First-principles data

the second transition state in the aqueous oxidation of the Si-C bond of Si(OH)F2-CH2SiH3 (a cluster model of SiC or SiCO) by H2O2 (3 further explicit waters, etchant at 1 mol/L, multistep oxidation; at this point: C-O forms, Si-C breaks, O-O breaks and H transfer) was studied in ωB97M-V/SMD//B3LYP-D4 (remark: probably too high, as this functional overestimates saddles with a long O-O bond), where its Wiberg bond order between the central Si and the leaving C equals 0.52, its IAO partial charge of the central Si equals 1.95 e and its IAO partial charge of the leaving carbon atom equals -0.99 e. Within ωB97M-V/SMD//B3LYP-D4, the first intermediate in the aqueous cleavage of the Si-C bond of SiF3-CH2F (a cluster model of a low-k film, as made or after a plasma) by acid hydrolysis with H3O⁺ (3 further explicit waters, etchant at 1 mol/L, associative path; at this point: adduct) is found to have a Wiberg bond order between the central Si and the leaving C of 0.75, an IAO partial charge of the central Si of 1.94 e, an IAO partial charge of the leaving carbon atom of -0.39 e and a WBI(Si–O, new bond) of 0.39. the first intermediate in the aqueous cleavage of the Si-C bond of SiF3-CH3 (a cluster model of a low-k organosilicate) by water (6 further explicit waters, in pure water, associative path; at this point: adduct) was studied in ωB97M-V/SMD//B3LYP-D4, where its Wiberg bond order between the central Si and the leaving C equals 0.80, its IAO partial charge of the central Si equals 1.92 e, its IAO partial charge of the leaving carbon atom equals -0.94 e and its WBI(Si–O, new bond) equals 0.57. Within ωB97M-V/SMD//B3LYP-D4, the second transition state in the aqueous oxidation of the Si-C bond of Si(OSiH3)(OH)2-CH3 (a cluster model of a low-k organosilicate) by HO2⁻ (3 further explicit waters, etchant at 1 mol/L, multistep oxidation; at this point: C-O forms, Si-C breaks, O-O breaks and H transfer) (remark: probably too high, as this functional overestimates saddles with a long O-O bond) is found to have a Wiberg bond order between the central Si and the leaving C of 0.45, an IAO partial charge of the central Si of 1.82 e and an IAO partial charge of the leaving carbon atom of -0.77 e.